Q: What does r2SCAN+U give for monoclinic sodium nickel indium oxide (Na2NiInO4) [P2/m]?
A: The ħω_p is 0.99 eV, the rms band velocity at the Fermi level is 1.73 ×10⁵ m/s, the ρ0λ product is 99.9 ×10⁻¹⁶ Ω m², the plasma frequency along the direction where it is lowest is 0.54 eV, the max. plasma freq. is 1.35 eV and the best-axis ρλ is 51.3 ×10⁻¹⁶ Ω m².

Q: What does DFT-r2SCAN give for hexagonal ZnTi4GeC2 [P-6m2]?
A: The interband ε2 at 0.5 eV is 58, the interband ε2 at 0.75 eV is 44, the interband ε2 at 1 eV is 45, the interband ε2 at 1.25 eV is 25, the interband ε2 at 1.5 eV is 18 and the interband ε2 at 2 eV is 17.

Task: estimate the r2SCAN+rVV10 result for tetragonal C8H4CuN4NiS4 [P42/mmc].
Answer: N 2p orbital occupancy per atom 3.2, centre of gravity of the occupied N 2p states with respect to the Fermi energy -6.12 eV, H 1s orbital occupancy per atom 0.6, centre of gravity of the occupied H 1s states with respect to the Fermi energy -7.36 eV, S 3p orbital occupancy per atom 4.3 and centre of gravity of the occupied S 3p states with respect to the Fermi energy -3.58 eV

Task: estimate the r2SCAN+rVV10 result for triclinic C14H14Br4O5 [P-1].
Answer: electron effective mass m* 8.00 m₀

Q: What does r2SCAN+rVV10 give for rhombohedral silver tantalum telluride (AgTa4Te8) [R-3m]?
A: The Ag 4d orbital occupancy per atom is 9.9, the centre of gravity of the occupied Ag 4d states with respect to the Fermi energy is -4.68 eV, the Ta 5d orbital occupancy per atom is 4.1, the centre of gravity of the occupied Ta 5d states with respect to the Fermi energy is -2.78 eV, the Te 5s orbital occupancy per atom is 1.8 and the centre of gravity of the occupied Te 5s states with respect to the Fermi energy is -11.86 eV.

Task: estimate the r2SCAN+rVV10 result for hexagonal Tl3PO3S [P63].
Answer: mean atoms-in-molecules (AIM) charge on Tl 0.67 e, mean atoms-in-molecules (AIM) charge on P 3.43 e, mean atoms-in-molecules (AIM) charge on O -1.50 e and mean atoms-in-molecules (AIM) charge on S -0.95 e

Q: What does r2SCAN+rVV10 give for In4Bi [Cmce]?
A: The principal component of the electric field gradient at the indium site is -3.34 ×10²¹ V/m², the In quadrupolar asymmetry parameter ηQ is 0.70, the modulus of the indium nuclear quadrupole coupling e²Qq/h is 62.4 MHz, the maximum indium nuclear quadrupole resonance (NQR) frequency is 9.96 MHz, the principal component of the electric field gradient at the bismuth site is 28.7 ×10²¹ V/m² and the Bi quadrupolar asymmetry parameter ηQ is 0.29.

Task: estimate the DFT-r2SCAN result for rhombohedral potassium thallium oxide (KTlO2) [R-3m].
Answer: basal-plane hole effective mass 1.5 m₀ and hole effective mass along the c axis 5.5 m₀

Q: What does DFT-r2SCAN give for orthorhombic intermetallic V3Rh4Cu [Pmma]?
A: The nearest-neighbour V–Rh distance is 2.54 Å and the nearest-neighbour Rh–Cu distance is 2.60 Å.

Q: What does DFT-r2SCAN give for triclinic NaKS2O7 [P-1]?
A: The stiffness matrix element C45 is -0.1 GPa, the stiffness matrix element C46 is 1.5 GPa and the stiffness matrix element C56 is -2.2 GPa.

Q: What does r2SCAN+rVV10 give for monoclinic La6Si2SbTe3 [C2/m]?
A: The Te 5p orbital occupancy per atom is 4.5 and the centre of gravity of the occupied Te 5p states with respect to the Fermi energy is -3.40 eV.

Q: What does DFT-r2SCAN give for La2Pd12Si7 [P-3]?
A: The stiffness matrix element C15 is -0.6 GPa.

Task: estimate the DFT-r2SCAN result for monoclinic Mo2InO7F [P2/c].
Answer: density of states effective mass for electrons 0.99 m₀, conduction band effective density of states Nc at 300 K 2.5e+19 per cm³, spacing of the two lowest CBs 0.16 eV, effective mass (holes) 2.4 m₀, hole density-of-states effective mass 5.5 m₀ and effective density of states for holes at T = 300 K 3.2e+20 per cm³

Q: What does DFT-r2SCAN give for monoclinic silver gold sulfide (AgAuS4) [P2/c]?
A: The nearest-neighbour spacing d(S–S) is 2.06 Å, the nearest-neighbour Au–S distance is 2.39 Å and the nearest-neighbour Ag–S distance is 2.55 Å.

Q: What does DFT-r2SCAN give for monoclinic intermetallic Sc3CoAl [C2/m]?
A: The stiffness matrix element C44 is 60.3 GPa, the stiffness matrix element C55 is 25.2 GPa, the stiffness matrix element C66 is 61.0 GPa, the stiffness matrix element C15 is -6.6 GPa, the stiffness matrix element C25 is 9.0 GPa and the stiffness matrix element C35 is 6.0 GPa.

Q: What does r2SCAN+U+rVV10 give for monoclinic Ti2Br3Cl3 [Pm]?
A: The mh* (∥ b) is 1.0 m₀ and the hole effective mass at 5° from the a axis is 35 m₀.